Computed values

Within DFT-PBEsol, the (10-10) surface of zirconium nickel silicide (ZrNi2Si) (space group P63/mmc) (6.8 Å film) is found to have a work function of 3.83 eV. The (110) surface of Ta-Nb-Ru compound Ta2NbRu (space group Fm-3m) (13.5 Å film) was studied in r2SCAN-L, where its work function equals 4.41 eV. Within DFT-HSE06, the (0001) surface of Sc4IrCo2 (space group R-3m) (14.2 Å film) is found to have a work function of 2.89 eV. Within DFT-PBEsol, the (110) surface of Ru-Co-Cu-Al compound Ru2CoCuAl2 (space group P4/mmm) (8.2 Å film) is found to have a work function of 4.86 eV. Within DFT-PBEsol, the (010) surface of Nb-W-Mo compound NbWMo4 (space group Cmm2) (8.9 Å film) is found to have a work function of 4.67 eV. The (100) surface of Mg-Pd-Zn compound MgPd5Zn2 (space group I4/mmm) (6.1 Å film) was studied in DFT-r2SCAN, where its work function equals 4.64 eV. Within DFT-HSE06, the (10-10) surface of YAgAl (space group P-62m) (6.2 Å film) is found to have a work function of 2.99 eV. The (100) surface of ruthenium nickel silicide (Ru4NiSi5) (space group C2/m) (17.6 Å film) was studied in DFT-r2SCAN, where its work function equals 4.90 eV. The (0001) surface of Ag3Sn (space group P63/mmc) (4.7 Å film) was studied in DFT (LDA), where its work function equals 4.67 eV. The (11-20) surface of Ca-Au-Al compound CaAu2Al (space group R-3m) (8.9 Å film) was studied in r2SCAN+D3(BJ)-ATM, where its work function equals 4.01 eV. The (100) surface of tin telluride (SnTe3) (space group P4/nmm) (8.8 Å film) was studied in DFT-PBEsol (remark: doubtful: the cells may differ in a second way, such as a distortion that only some of them made, so their differences needn't come from the stated change), where its work function equals 4.45 eV. Within rMS-RPBEl, the (010) surface of Zr-Au-Al compound ZrAuAl2 (space group Cmcm) (15.3 Å film) is found to have a work function of 3.58 eV. The (11-20) surface of Np2NSb (space group R-3m) (8.3 Å film) was studied in DFT (LDA), where its work function equals 3.24 eV. The (11-20) surface of RbK5As2 (space group P3m1) (14.4 Å film) was studied in DFT (LDA) (remark: doubtful), where its work function equals 2.47 eV. The (100) surface of barium palladium phosphide (BaPd2P4) (space group I4/mmm) (3.4 Å film) was studied in DFT-PBEsol, where its work function equals 4.72 eV. Within DFT-PBEsol, the (110) surface of Sc-Fe-Al compound ScFeAl2 (space group P4/mmm) (4.1 Å film) is found to have a work function of 4.00 eV.